First-principles data

| Formula | Symmetry | Case | Theory | Remark | ⟨ε_⊥⟩ [%] |
|---|---|---|---|---|---|
| Ca2Si3C | R32 | -1.2% uniaxial strain along [1-100] | DFT (PBE) | - | 0.391 |
| Ba-122 (BaFe2As2) | - | +3% uniaxial strain along [110] | DFT (PBE) | doubtful | -0.873 |
| Ta5P6 | P63/mcm | +1% uniaxial strain along [11-20] | DFT (PBE) | - | -0.274 |
| BaSrHf2O6 | P4/mmm | -2.4% uniaxial strain along [110] | DFT (PBEsol) | - | 0.463 |
| GaAlSb2 | P3m1 | +1.5% uniaxial strain along [11-20] | DFT (PBEsol) | - | -0.359 |
| CdSn3S4 | R-3m | +3% uniaxial strain along [0001] | DFT (PBE) | - | -0.950 |
| Hf2CN | R-3m | +0.75% uniaxial strain along [0001] | DFT (PBEsol) | - | -0.171 |
| MgCu2SnTe4 | I-4 | -0.5% uniaxial strain along [001] | DFT (PBEsol) | - | 0.197 |
| VAlO3 | R32 | +1% uniaxial strain along [11-20] | DFT (PBEsol) | - | -0.318 |
| TaSbO5 | Pm | +3.6% uniaxial strain along [010] | DFT (PBE) | - | -0.137 |
| alpha-ThSi2-type SrSi2 | - | -1.2% uniaxial strain along [001] | DFT (r2SCAN) | - | 0.310 |
| LuTaO4 | P2/c | -1.5% uniaxial strain along [100] | DFT (PBE) | - | 0.713 |